According to DD-PBE0 on HSE06 geometries, Be_{Al}–Ti_{Al} in 2H-AlN (charge +1, spin 1/2, about Cs symmetry, nucleus: Al with 4 N at 1.87 to 1.90 Å, 1.89 Å from the atom with the most spin, mean of 2 alike) has a quadrupole coupling eQVzz/h of ²⁷Al of 4.87 MHz and a net spin on the atom (in its Voronoi cell) of -0.002 electrons.
According to DD-PBE0 on HSE06 geometries, F on O's site next to F on O's site in θ-Al2O3 (space group C2/m) (charge -1, spin 1/2, on the O site with 3 Al at a mean 1.83 Å and the O site with 3 Al at a mean 1.79 Å, about C1 symmetry, nucleus: Al with 2 O at 1.83 to 1.87 Å, 1 F at 1.98 Å and 1 Al at 2.46 Å, with the most spin) (remark: the sign means little, as η is near 1) has a quadrupole coupling eQVzz/h of ²⁷Al of 19.2 MHz.